First-principles data

baddeleyite-type HfO2, nitrogen-lithium pair (N(O)–Li(i)), charge 0, on the O site with 4 Hf at 2.14 to 2.25 Å, atom: N with 1 Li at 2.09 Å, 4 Hf at 2.14 to 2.22 Å and 3 O at 2.61 to 2.68 Å, part of the defect / PBEsol ΔSCF on r2SCAN geometries (remark: such values missed their lab check) / core-level N 1s binding-energy shift (relative to N on O's site at charge -1) 0.36 eV
cubic BN, beryllium-carbon pair (Be(B)–C(B)), charge 0, atom: N with 1 C at 1.46 Å, 2 B at 1.56 to 1.57 Å and 1 Be at 1.68 Å, 1.5 Å from the defect / PBEsol ΔSCF on r2SCAN geometries (remark: such values missed their lab check) / core-level N 1s binding-energy shift (relative to the perfect crystal) 0.26 eV
bare 4H-polytype SiC(11-20), N atom (bonded to 2 C and Hf, and to Si of the surface; one of 3 alike) of intact adsorbed Hf(NMe2)4, coverage 0.93 per nm² / PBEsol ΔSCF on r2SCAN+rVV10 geometries (remark: not checked against measurements; partly dissociated, with a bond stretched by over 18%) / core-level N 1s binding-energy shift (relative to N bonded to 2 C and Hf in gaseous Hf(NMe2)4) 2.00 eV
Ru(0001) fully covered with fcc-site H, N atom (in C8H22N2Si; bonded to H, C and Si) of reacted SiH2(NHtBu)2 (turned into C8H23N2Si (with H from the slab, on Ru)), coverage 0.63 per nm² / RPBE ΔSCF on r2SCAN+rVV10 geometries (remark: not checked against measurements; other products may be lower) / core-level N 1s binding-energy shift (relative to N bonded to H, C and Si in gaseous SiH2(NHtBu)2, after adding the adsorbate-free surface's work function) -0.15 eV
wurtzite GaN, beryllium-scandium pair (Be(Ga)–Sc(Ga)), charge -1, atom: N with 1 Be at 1.79 Å, 2 Ga at 1.92 Å and 1 Sc at 2.04 Å, 1.8 Å from the defect / HSE06 ΔSCF on r2SCAN geometries (remark: such values missed their lab check) / core-level N 1s binding-energy shift (relative to the perfect crystal) -1.30 eV
OH-terminated m-ZrO2(-111) (4.5 bridging OH nm⁻²), N atom (bonded to 2 C and Zr; one of 2 alike) of intact adsorbed Zr(NEtMe)4, coverage 0.75 per nm² / r2SCAN ΔSCF on r2SCAN+rVV10 geometries (remark: not checked against measurements; a bond of the surface opens) / core-level N 1s binding-energy shift (relative to N bonded to 2 C and Zr in gaseous Zr(NEtMe)4) -0.51 eV / initial-state part of the N 1s shift (relative to N bonded to 2 C and Zr in gaseous Zr(NEtMe)4) 0.42 eV / final-state (screening) part of the N 1s shift (relative to N bonded to 2 C and Zr in gaseous Zr(NEtMe)4) -0.93 eV
bare non-crystalline InGaZnO4, N atom (in C2H6N; bonded to 2 C, and to Ga of the surface) of reacted ZrCp(NMe2)3 (split into C9H17N2Zr (on O and Zn) and C2H6N (on Ga)), coverage 0.86 per nm² / PBEsol ΔSCF on r2SCAN+rVV10 geometries (remark: not checked against measurements; one small patch, and a learned potential made the glass; other products may be lower) / core-level N 1s binding-energy shift (relative to N bonded to 2 C and Zr in gaseous ZrCp(NMe2)3, a mean over 3 such atoms) 0.89 eV
Ta(110) (clean surface), N atom (in C2H5N; bonded to 2 C, and to 3 Ta of the surface) of reacted SiMe2(NMe2)2 (split into C4H12NSi (on Ta), C2H5N (on Ta) and H (on Ta)), coverage 0.81 per nm² / PBEsol ΔSCF on r2SCAN+rVV10 geometries (remark: not checked against measurements; other products may be lower) / core-level N 1s binding-energy shift (relative to N bonded to 2 C and Si in gaseous SiMe2(NMe2)2, after adding the adsorbate-free surface's work function) -0.13 eV
(0001) surface of β-Si3N4 with NH2 and NH coverages of 6.0 and 6.0 nm⁻², N atom (in C4H13N2Si; bonded to H, C and Si; donating an H bond to N) of the adsorbed product of the step N-SiH2(NHtBu)* + NH2 → N-SiH(NH2)(NHtBu)* + H (earlier: SiH2(NHtBu)2 binds at N-H and loses NHtBu as tBuNH2), coverage 0.67 per nm² / HSE06 ΔSCF on r2SCAN+rVV10 geometries (remark: not checked against measurements; the product may have lower forms) / core-level N 1s binding-energy shift (relative to N bonded to H, C and Si in gaseous SiH2(NHtBu)2) -1.57 eV
SiO2 film on the GaN(1-100) substrate, N atom (bonded to 4 Ga at 1.92 to 1.99 Å; 3.3 Å from the defect's centre; 3.5 Å into the GaN from the interface) at an N vacancy (charge -1; 4.4 Å into the GaN from the interface) in a stack / PBEsol ΔSCF on HSE06 geometries (remark: atoms' shifts narrowly missed their lab check; one small model of the interface) / core-level N 1s binding-energy shift (relative to the mean line inside the GaN without the defect) -0.61 eV / initial-state part of the N 1s shift (relative to the mean line inside the GaN without the defect) -0.52 eV / final-state (screening) part of the N 1s shift (relative to the mean line inside the GaN without the defect) -0.09 eV
bare α-Al2O3(0001), N atom (bonded to 2 H and C, and to Al of the surface) of intact adsorbed MeNH2, coverage 0.73 per nm² / PBEsol ΔSCF on r2SCAN+rVV10 geometries (remark: not checked against measurements) / core-level N 1s binding-energy shift (relative to N bonded to 2 H and C in gaseous MeNH2) 1.63 eV
clean Cu2O(111), N atom (in C8H21N2Si; bonded to 2 C and Si, and to Cu of the surface) of reacted SiH2(NEt2)2 (split into C8H21N2Si (on Cu and O) and H (on Cu)), coverage 0.81 per nm² / HSE06 ΔSCF on r2SCAN+rVV10 geometries (remark: not checked against measurements; another termination may be more stable; the surface is metastable, as it has a lower form; includes a rearrangement of the slab; other products may be lower) / core-level N 1s binding-energy shift (relative to N bonded to 2 C and Si in gaseous SiH2(NEt2)2) 1.36 eV